First-principles data

## splitting of the germanium model compound Ge(GeH3)(OH)2-GeH3 at the Ge-Ge bond by the OH⁻ anion in water, with 6 extra explicit water molecules and 1 M etchant, via an associative route
B3LYP-D4/C-PCM results
remark: this method missed its lab check; ωB97M-V's barriers for Ge and SiGe are far above those from measured etch rates
G(top) − G(bottom) at 25 °C for the two points that set the ωB97M-V barrier: 69.0 kJ/mol

## the aqueous cleavage of the Si-H bond of Si(OH)3-H by F⁻ with NH4⁺, 3 further explicit waters, etchant at 1 mol/L, its parts already together, associative path
B3LYP-D4/C-PCM results
remark: this method missed its lab check
G(top) − G(bottom) at 25 °C for the two points that set the ωB97M-V barrier: 89.4 kJ/mol

## hydrolysis of the Ga–N bond in the GaN cluster model GaF2(H2O)-NHGa(OH)2(H2O) by H2O in aqueous solution, hydrolysis in pure H₂O, 3 explicit waters in addition to the reactants
B3LYP-D4/C-PCM results
remark: this method missed its lab check; the metal has fewer neighbors than in many solids, so may react far more easily than its film; the metal may hold too few waters; ωB97M-V's barriers on metals are below measured ones; forms with a further bridge, which can be much lower, were left out
G(top) − G(bottom) at 25 °C for the two points that set the ωB97M-V barrier: 55.7 kJ/mol

## the aqueous oxidation of the Si-Si bond of Si(SiH3)3-SiH3 (a cluster model of silicon) by H2SO5, 3 further explicit waters, etchant at 1 mol/L, its parts already together, one-step oxidation
B3LYP-D4/C-PCM results
remark: this method missed its lab check
G(top) − G(bottom) at 25 °C for the two points that set the ωB97M-V barrier: 121.7 kJ/mol

## Si–Si scission by aqueous HF/H3O⁺ in SiH2F-SiH3 (Si cluster model), 3 more waters included explicitly, 1 mol dm⁻³ etchant with its components already associated, proceeds associatively
B3LYP-D4/C-PCM results
remark: this method missed its lab check
G(top) − G(bottom) at 25 °C for the two points that set the ωB97M-V barrier: 136.4 kJ/mol

## reaction of Sn(OH)3-OIn(OH)2(H2O) with H3PO4 in water breaking the Sn-O bond (cluster model of an In, Ga, Zn or Sn oxide such as IGZO or ITO), extra explicit waters: 3, etchant: 1 M, path: new group binds to the metal first
B3LYP-D4/C-PCM results
remark: this method missed its lab check; the metal has fewer neighbors than in many solids, so may react far more easily than its film; the metal may hold too few waters; ωB97M-V's barriers on metals are below measured ones; forms with a further bridge, which can be much lower, were left out
G(top) − G(bottom) at 25 °C for the two points that set the ωB97M-V barrier: 58.7 kJ/mol

## aqueous cleavage of the Si-O bond of Si(C6H5)(OH)2-OSiH3 (a cluster model of a low-k film or a silane's monolayer) by F⁻, with 3 extra explicit water molecules and 1 M etchant, via an associative route
B3LYP-D4/C-PCM results
remark: this method missed its lab check
G(top) − G(bottom) at 25 °C for the two points that set the ωB97M-V barrier: 72.1 kJ/mol

## cleavage of the Si–N bond of the silicon nitride cluster model SiF3-N(SiH3)2 by H3PO4 in aqueous solution, with 4 extra explicit water molecules and 1 M etchant, via an associative route
B3LYP-D4/C-PCM results
remark: this method missed its lab check; ωB97M-V's Si-N barriers are far below those from measured etch rates
G(top) − G(bottom) at 25 °C for the two points that set the ωB97M-V barrier: 25.2 kJ/mol

## breaking of the Sc-O bond in a cluster model of Sc2O3, ScCl2(H2O)-OSc(OH)2(H2O), on reaction with HF2⁻ in the aqueous phase, extra explicit waters: 3, etchant: 1 M, path: new group binds to the metal first
B3LYP-D4/C-PCM results
remark: this method missed its lab check; the metal has fewer neighbors than in many solids, so may react far more easily than its film; the metal may hold too few waters; ωB97M-V's barriers on metals are below measured ones; forms with a further bridge, which can be much lower, were left out
G(top) − G(bottom) at 25 °C for the two points that set the ωB97M-V barrier: 48.1 kJ/mol

## Al–N bond cleavage in AlF2(H2O)-NHAl(OH)2(H2O) (a cluster model of AlN) by HF together with H3O⁺ in aqueous solution, 1 M pre-complexed etchant, +3 explicit H2O, new metal-ligand bond forms first
B3LYP-D4/C-PCM results
remark: this method missed its lab check; the metal has fewer neighbors than in many solids, so may react far more easily than its film; the metal may hold too few waters; ωB97M-V's barriers on metals are below measured ones; forms with a further bridge, which can be much lower, were left out
G(top) − G(bottom) at 25 °C for the two points that set the ωB97M-V barrier: 47.3 kJ/mol

## Si–O bond-breaking reaction of H3PO4 with the titanium silicate cluster SiF3-OTi(OH)3 in water, with 3 extra explicit water molecules and 1 M etchant, via an associative route
B3LYP-D4/C-PCM results
remark: this method missed its lab check; the vibrations don't confirm a saddle; the metal has fewer neighbors than in many solids, so may react far more easily than its film; the metal may hold too few waters; forms with a further bridge, which can be much lower, were left out
G(top) − G(bottom) at 25 °C for the two points that set the ωB97M-V barrier: 50.0 kJ/mol

## breaking of the In-N bond in a cluster model of InN, In(OH)F(H2O)-NHIn(OH)2(H2O), on reaction with OH⁻ in the aqueous phase, reactants plus 3 explicit H2O, etchant conc. 1 M, hydrolysis route
B3LYP-D4/C-PCM results
remark: this method missed its lab check; the metal has fewer neighbors than in many solids, so may react far more easily than its film; the metal may hold too few waters; ωB97M-V's barriers on metals are below measured ones; forms with a further bridge, which can be much lower, were left out
G(top) − G(bottom) at 25 °C for the two points that set the ωB97M-V barrier: 60.7 kJ/mol